Q: What does DFT (PBEsol) give for tetragonal MgZnO$_2$ [No. 123] (-4.5% strain applied along the [100] axis)?
A: The calculated energy band gap is 1.61 eV.
In experiments on Mg0.5Zn0.5O (alloy), the band gap is 4.5 eV (film).